{"compound": "Ti6N2O", "space_group": "P-31m, No. 162", "method": "SG4", "density of states within about 0.4 eV of the Fermi energy [states/eV per atom]": 0.753}
{"compound": "TiNbMo", "space_group": "P3m1", "system": "W substituting for Mo, 1 in 9", "method": "HISS", "density of states within about 0.4 eV of the Fermi energy [states/eV per atom]": 0.742}
{"compound": "intermetallic VCo3Ni3", "space_group": "P6_3/m, No. 176", "method": "DFT-LDA", "density of states within about 0.4 eV of the Fermi energy [states/eV per atom]": 1.019, "spin polarization near the Fermi level [%]": -35.81, "largest atomic spin magnetic moment [Bohr magnetons]": 1.586}
{"compound": "strontium aluminum oxide (Sr3AlO)", "space_group": "Pm-3m, No. 221", "method": "r²SCAN-L", "density of states within about 0.4 eV of the Fermi energy [states/eV per atom]": 0.691}
{"compound": "intermetallic TiTaNbCo9", "space_group": "Amm2, No. 38", "method": "DFT-LDA", "density of states within about 0.4 eV of the Fermi energy [states/eV per atom]": 1.228}
{"compound": "AlB2-type TaB2", "system": "vanadium substitutional on tantalum, 1 out of 8", "method": "r2SCAN meta-GGA", "density of states within about 0.4 eV of the Fermi energy [states/eV per atom]": 0.311}
{"compound": "intermetallic Pt3Cu", "space_group": "Cmmm, No. 65", "method": "r2SCAN meta-GGA", "density of states within about 0.4 eV of the Fermi energy [states/eV per atom]": 0.889}
{"compound": "4H-NbSe2", "space_group": "P-6m2", "method": "DFT-LDA", "density of states within about 0.4 eV of the Fermi energy [states/eV per atom]": 0.711}